First-principles data

Calculations on the homogeneous gas-phase protolytic reaction between MoF5 and HCOOH producing Mo(HCOO)F4 and HF with transition-state theory with Eckart tunneling on ωB97M-V//ωB97X-D3(BJ) (remark: this method missed its lab check on rates; a lower saddle may exist; overstated, as the saddle lies below the reactants) yield a log10 of the reaction probability per collision (100 °C, high-pressure limit) of -4.2, a log10 of the reaction probability per collision (200 °C, high-pressure limit) of -4.4, a log10 of the reaction probability per collision (300 °C, high-pressure limit) of -4.5 and a log10 of the reaction probability per collision (400 °C, high-pressure limit) of -4.6.
With r2SCAN with semicore states, we obtain for an O atom (bonded to 1 In and 2 Ga at 1.82 to 2.04 Å) in a-In–Ga–Zn–O with cation ratio In:Ga:Zn = 1:2:1 (quenched sample no. 8, free of defects) (remark: such values missed their lab check; a learned potential made the glass; the sign means little, as η is near 1) a quadrupole coupling C_Q of ¹⁷O of -3.62 MHz.
Calculations on an O atom (bonded to 1 In and 3 Zn at 1.97 to 2.44 Å) in In-Zn-O in the amorphous phase (In:Zn at. ratio 1:2) (quenched sample no. 3, free of defects) with LAK on r2SCAN geometries (remark: such values missed their lab check; a learned potential made the glass) yield a quadrupole coupling C_Q of ¹⁷O of 2.59 MHz.
With PBE0-D3(BJ)/SMD//B3LYP-D4, we obtain for the aqueous cleavage of the Si-H bond of SiF3-H by OH⁻ with N(CH3)4⁺ (3 further explicit waters, etchant at 1 mol/L, its parts already together, associative path) (remark: this method missed its lab check; in ωB97M-V/SMD it lies below a neighboring minimum, so is no barrier from that side) a Gibbs energy of the second transition state relative to the separated reactants (Si-O forms, 25 °C) of -42.0 kJ/mol.
With r2SCAN, we obtain for an O atom (bonded to 1 Ga and 3 Zn; 3.04 Å from the defect) at an O vacancy holding one H (charge +1; as H on metal; the missing O was bonded to 1 In, 1 Ga and 2 Zn; nearest metals Zn at 1.9 Å, Zn at 2.0 Å, Ga at 2.4 Å, In at 2.4 Å and Zn at 2.9 Å) in a-In–Ga–Zn–O with cation ratio In:Ga:Zn = 1:3:6 (remark: such values missed their lab check; a learned potential made the glass) a quadrupole coupling C_Q of ¹⁷O of 3.98 MHz and a field-gradient asymmetry η of 0.74.
With PBEsol ΔSCF on HSE06 geometries, we obtain for an O atom (bonded to 1 H at 0.96 Å, 1 Zn at 2.04 Å, 1 Hf at 2.16 Å and 1 In at 2.28 Å; bonded to the added H; 1.2 Å into the amorphous In3GaZn2O8 from the interface) at an O vacancy with added NH (charge +2; 0.4 Å into the amorphous In3GaZn2O8 from the interface) in a stack of a-HfO2/a-In3GaZn2O8 stack (remark: atoms' shifts narrowly missed their lab check; one small model of the interface; includes a wider rearrangement of the stack; the passivant doesn't stay bonded at the defect; a lower structure may be missing) a core-level O 1s binding-energy shift (relative to the mean line inside the amorphous In3GaZn2O8 without the defect) of 1.67 eV, an initial-state part of the O 1s shift (relative to the mean line inside the amorphous In3GaZn2O8 without the defect) of 0.85 eV and a final-state (screening) part of the O 1s shift (relative to the mean line inside the amorphous In3GaZn2O8 without the defect) of 0.82 eV.
With LDA on r2SCAN+rVV10 geometries, we obtain for a free-standing (010) film of 2 cation layers cut from polar orthorhombic (Pca21) Hf0.5Zr0.5O2 (polar axis c, Hf and Zr in alternate planes, in-plane lattice relaxed, with areas as cut, bare) (remark: not checked against measurements; the film left that phase as it relaxed, and what it became depends on the search) an excess energy per surface area (mean of both faces, relative to the crystal) of 0.974 J/m² and an energy relative to the bulk monoclinic (P21/c) phase of 850.9 meV per cation.
Calculations on a Ti-for-Hf substitution adjacent to a N-for-O substitution (Ti_Hf–N_O) in HfO2 (hafnia) (Pca21, No. 29) (charge 0, spin 1/2, on the O site with 3 Hf at a mean 2.10 Å, about C1 symmetry, nucleus: O with 3 Hf at 2.04 to 2.15 Å, 2.86 Å from the atom with the most spin) with DD-PBE0 on HSE06 geometries (remark: this charge is never the stable one; the electron may be partly the host's own) yield an isotropic ¹⁷O hyperfine coupling a of -6.74 MHz, an axial ¹⁷O hyperfine coupling b (A∥ = a + 2b) of -3.15 MHz, a quadrupole coupling eQVzz/h of ¹⁷O of 2.00 MHz and a net spin on the atom (in its Voronoi cell) of 0.017 electrons.
Calculations on cleavage through a sheet of Sc on Rh sites in the (111) plane of Rh (Fm-3m) (4.0 Sc per nm² or 1 per 4 primitive cells of the plane, neutral cell, cut between atomic planes 2.19 Å apart) with PBEsol on rescaled r2SCAN geometries (remark: not checked against measurements; may be of another magnetic state) yield a change in the rigid work of separation per Sc atom (from the pure crystal's) of -0.20 eV, a peak traction (in rigid separation, estimated at r2SCAN's peak opening) of 34.7 GPa and a relative change in the peak traction (from the pure crystal's, estimated at r2SCAN's peak opening) of -8.2 %.
With binary-encounter-Bethe (BEB) theory on G0W0 levels//ωB97X-D3(BJ), we obtain for gaseous ZrHF3 (name: trifluorohydridozirconium) (remark: not checked against measurements) a total electron-impact ionization cross section at 100 eV of 7.84 Å², a total electron-impact ionization cross section at 200 eV of 7.00 Å², a total electron-impact ionization cross section at 500 eV of 4.54 Å² and a total electron-impact ionization cross section at 1000 eV of 2.87 Å².
With LAK with a full core hole on r2SCAN geometries, we obtain for an O atom (neighbours Ga at 1.82 Å (which has 4 O), Zn at 1.90 Å (4 O), Zn at 1.94 Å (4 O)) in InGaZnO4 (amorphous, quench rate = 3 K/ps) (pristine structure from quench run 7, 1 eV line broadening, absolute energy scale set by the measured peak of ZnO) (remark: not checked against measurements; a learned potential made the glass) a peak cross-section of the O K-edge absorption (1st of 2 peaks) of 1.08 Mb and a peak cross-section of the O K-edge absorption (2nd of 2 peaks) of 0.52 Mb.
With rev-vdW-DF2, we obtain for the reaction CH4* → CH3* + H* on Al-terminated γ-TiAl(110) precovered with 4.4 Al(CH3) per nm² (simulation cell of 1.37 nm² in the surface plane) (remark: this method missed its lab check on clean surfaces' barriers) an activation barrier from the adsorbed reactant of 1.80 eV, a reverse activation barrier from the separately adsorbed products of 1.22 eV, an energy of the transition state relative to the gas-phase reactant of 1.65 eV and an energy of the transition state less that on the clean surface, both relative to the gas of 0.27 eV.
Calculations on the reaction H2O(g) → O(surface) + H2(g) on 4H-SiC(000-1) with one H per top C atom, after an uptake of 1.0 O nm⁻² (lateral cell area of 0.98 nm²) with rev-vdW-DF2//r2SCAN+rVV10 (remark: r2SCAN+rVV10 missed its lab check on metals; a rebuilt layer, which a real surface needn't reach; on the hexagonally stacked one of this polytype's two terraces) yield a mean reaction energy (from zero up to this coverage) of 0.53 eV.
With r2SCAN+rVV10, we obtain for the ligand transfer F* + Al(CH3)3 → CH3* + AlF(CH3)2, which hands CH3 to the added Zn atom (originally bonded to 5 F) on (110) ZnF2 with one additional ZnF2 unit (lateral cell area of 1.65 nm²) (remark: a surface atom is also pulled from its site) a zero-point correction to the reaction energy (from the separated reactants to the separated products) of 0.02 eV.
With PBEsol, we obtain for antisite mixing between the sublattices of Zr2Si (dizirconium silicide) (I4/mcm, No. 140) (LRO parameter 0.74, ordered = 1, random = 0) a density of states at the Fermi level of 0.67 states/(eV atom) and an energy above the perfect crystal of 0.236 eV/atom.
With HSE06, we obtain for vanadium (V, which isn't a vacancy) on B's site in BN (F-43m) (remark: this method missed its lab check) a lowest stable charge of -1 e.